Q: What does r2SCAN+rVV10 with HSE06 band edges give for a BP(110)/ZnSe(110) heterostructure?
A: The valence band offset (film relative to the substrate) is 0.698 eV and the conduction band offset (film relative to the substrate) is 0.307 eV.

Task: estimate the r2SCAN+rVV10 with HSE06 band edges result for a cubic ZnS(110)/CaI2(0001) heterostructure.
Answer: valence band offset (film relative to the substrate) 0.325 eV and conduction band offset (film relative to the substrate) -0.550 eV

When HfC (Fm-3m) is measured, the bulk modulus is 241 GPa (298 K).
Q: What does r2SCAN give for B1 hafnium monocarbide?
A: The B0 is 246 GPa.

Task: estimate the r2SCAN result for the LiPd4Zn8 (110) surface [I4/mmm].
Answer: surface energy σ 1.22 J/m²

Task: estimate the r2SCAN+rVV10 result for Sc3InN(110) grown on cubic LaAlO3(110), lattice match 2.
Answer: shortest film–substrate distance 2.07 Å and interface dipole 0.121 eV

Q: What does r2SCAN+rVV10 give for barium tritelluride [P-421m]?
A: The shear modulus μ is 20 GPa and the elastic modulus is 49 GPa.

Task: estimate the r2SCAN with HSE06 band edges result for amorphous HfO2 covered by NbTa (remark: a learned potential made the glass; doubtful).
Answer: p-type barrier height 4.15 eV

Task: estimate the r2SCAN+rVV10 result for Ba2NF(01-12) grown on CaMg2Bi2(0001), lattice match 2.
Answer: ideal work of separation 0.756 J/m², shortest film–substrate distance 2.00 Å and interface dipole -1.57 eV

Task: estimate the r2SCAN with HSE06 band edges result for VGe2 on top of SiGe(100).
Answer: n-type barrier height 0.685 eV and p-type barrier height 0.349 eV

Q: What does r2SCAN+rVV10 with HSE06 band edges give for the 2D heterostructure Mg(OH)2/MoSi2N4?
A: The conduction band offset (top layer relative to the bottom layer) is 2.66 eV.

Q: What does r2SCAN+rVV10 give for P213 RhSi(111) on Pbam Ca2SnO4(010) (remark: this method failed a lab check: work of separation)?
A: The ideal work of separation is 2.52 J/m².

Task: estimate the r2SCAN+rVV10 result for Ag(111) grown on Ca2ZnN2(110), lattice match 2.
Answer: shortest film–substrate distance 2.69 Å and interface dipole 1.57 eV